Calculated properties

Cu2ZnGeTe3S (space group No. 8) by DFT-PBEsol -> enthalpy of formation -0.20 eV/atom
Sr4Au2AsP (space group No. 10) by PET-MAD-S 1.6+D3(BJ) (machine-learned potential) -> enthalpy of formation -1.03 eV/atom
Pb3Sn2Se2Te3 (space group R3m) by PET-OMAD-S (machine-learned potential) -> enthalpy of formation -0.40 eV/atom
PtRh3 (space group No. 25) by DFT-PBEsol -> enthalpy of formation 0.05 eV/atom
Mg3RuGa3Ge2 (space group No. 189) by r2SCAN+SOC -> enthalpy of formation -0.21 eV/atom
Hf3MoC2Si2 (space group No. 156) by DFT-HSE06 (remark: doubtful: it includes the strain energy of another functional's geometry) -> enthalpy of formation -0.70 eV/atom
RbKAuSb (space group No. 11) by rev-vdW-DF2 -> enthalpy of formation -0.50 eV/atom
Mg3CaO4 (space group No. 65) by DFT-r2SCAN -> enthalpy of formation -2.99 eV/atom